First-principles data

Formula	System	Method	Remark	Initial-state contribution to the Zn 1s binding energy shift from the average over Zn atoms in the defect-free film [eV]	Initial-state contribution to the Zn 1s binding energy shift, referenced to the same atom with no defect present [eV]
amorphous InGaZnO4	Zn atom (bonded to 4 O; 3.04 Å from the defect) at interstitial H (charge -1; as H on metal; nearest metals Zn at 1.6 Å, Zn at 1.7 Å, Zn at 3.0 Å, Ga at 3.1 Å and Zn at 3.2 Å)	DFT (r2SCAN)	not checked against measurements; a learned potential made the glass; usually not the lowest form at this charge; without the cell's charged background, about 0.2 eV higher per unit of positive charge; with the core hole its sign may differ	-0.40	-0.04